First-principles data

Ge5SiN8 (#166), -3.6% strain applied along the [1-100] axis by DFT-LDA (remark: doubtful) -> harmonic mean of the directional hole effective masses 0.803 m0
rock-salt cesium iodide by PBE+D3(BJ) -> harmonic mean of the directional hole effective masses 1.229 m0
Ga4Al2P5Sb (#6) by DFT (PBEsol) -> harmonic mean of the directional hole effective masses 0.263 m0, modulus of rigidity (Hill average) 45.17 GPa, Hill-averaged Young's modulus 113.3 GPa
YScAlN3 (#44) by mBJ -> harmonic mean of the directional hole effective masses 0.453 m0
selenium (Se) (#152), +1% strain applied along the [11-20] axis by r2SCAN+D3(BJ) (remark: doubtful: it relaxed to a cell whose proportions differ from the given one's by over 8%) -> harmonic mean of the directional hole effective masses 0.383 m0, strain energy -0.003 meV/atom, tension-positive uniaxial stress 0.100 GPa; vs experimental value: unstrained Se (trigonal, P3121): hole mass = 1.4 m_e (density-of-states)
Cs2Pb2Cl3Br3 (P-4m2) by DFT (PBE) -> harmonic mean of the directional hole effective masses 0.199 m0
silver tellurite (Ag2TeO3) (#12) by DFT (PBE) (remark: doubtful) -> harmonic mean of the directional hole effective masses 1.326 m0
NaCdHBr2 (Pmmm) by PBEsol+D3(BJ) -> harmonic mean of the directional hole effective masses 0.744 m0
LaBiAl2O6 (I-42m), -1% uniaxial strain along [001] by r2SCAN meta-GGA (remark: doubtful) -> harmonic mean of the directional hole effective masses 1.352 m0
Nb2Mo2O11 (#166) by r2SCAN+D3(BJ)-ATM (remark: doubtful) -> harmonic mean of the directional hole effective masses 2.257 m0
Sc6InAlN8 (P-42m) by DFT (PBEsol) -> harmonic mean of the directional hole effective masses 2.972 m0
indium(III) oxide (In2O3) (#148) by r2SCAN meta-GGA (remark: doubtful) -> harmonic mean of the directional hole effective masses 1.923 m0
CdZnTe2 (#160) by DFT (PBE) -> harmonic mean of the directional hole effective masses 0.154 m0
HfZr2TiO8 (P2/m) by DFT (PBEsol) (remark: doubtful) -> harmonic mean of the directional hole effective masses 0.659 m0
Mg2SSe (#115) by AM05 (remark: doubtful) -> harmonic mean of the directional hole effective masses 0.643 m0
CuAu-ordered Ga2PAs (#115) by DFT (PBEsol) -> harmonic mean of the directional hole effective masses 0.143 m0
K2Zn6O7 (P42/mnm), -2.4% biaxial strain in the (001) plane by r2SCAN meta-GGA (remark: doubtful) -> harmonic mean of the directional hole effective masses 1.457 m0
LaYGa2O6 (#123) by r2SCAN meta-GGA (remark: doubtful) -> harmonic mean of the directional hole effective masses 1.682 m0
W2Mo2S7Se (Pm), -1% biaxial strain in the (001) plane by PBE+D3(BJ) -> harmonic mean of the directional hole effective masses 0.766 m0, strain energy 3.360 meV/atom, mean biaxial stress (tension positive) -2.909 GPa
Rb2CsScF6 (#87) by r2SCAN meta-GGA (remark: doubtful) -> harmonic mean of the directional hole effective masses 3.570 m0
K2NiF4-type dicalcium silicate, +2% isotropic strain within the (110) plane by DFT (PBEsol) (remark: doubtful) -> harmonic mean of the directional hole effective masses 1.072 m0
Cs2InAlH6 (#225) by r2SCAN meta-GGA -> harmonic mean of the directional hole effective masses 0.262 m0
CuGa2Al3O8 (#1) by DFT (PBEsol) (remark: doubtful) -> harmonic mean of the directional hole effective masses 6.155 m0
Sc5InN6 (#10) by WC -> harmonic mean of the directional hole effective masses 0.418 m0